First-principles data

1. crystalline Ir3Be on an Al2O3 substrate: r²SCAN (remark: a learned potential made the glass; this method failed its lab check) gate electrode EWF 4.756 eV
2. Fd-3m ZrMo2(111) deposited on P63/mmc MoS2(0001): r²SCAN+rVV10 with HSE06 band edges (remark: this method failed a lab check: a barrier's change between two metals on one substrate) n-type barrier height 0.70 eV, p-type barrier height 0.75 eV
3. 6H-SiC(0001) covered by Ni2In3: r²SCAN γ_int 1.55 J/m²
4. R-3m Bi4Se3(0001) on R3m GeTe(11-20): r²SCAN+rVV10 (remark: this method failed a lab check: work of separation) separation work 0.39 J/m²
5. Nb3In on diamond(110): r²SCAN with HSE06 band edges (remark: this method failed its lab check) n-type barrier height 4.38 eV, p-type barrier height 0.91 eV
6. film of I-42d MgGeP2(110) on I-42d CuGaSe2(110): r²SCAN+rVV10 (remark: not checked against measurements) valence-band edge of MgGeP2 above that of CuGaSe2 -0.64 eV, conduction-band edge of MgGeP2 above that of CuGaSe2 0.47 eV
7. GaN(000-1) covered by TiZn2: r²SCAN γ_int 0.44 J/m²
8. TiN(001) on HfO2(101) (tetragonal zirconia structure): r²SCAN+rVV10 (remark: this method failed a lab check: a work of adhesion's change between two substrates) ideal work of separation (W_sep) 1.61 J/m², work of adhesion (limited to the metal's work of cohesion) 1.61 J/m², wetting angle 95 deg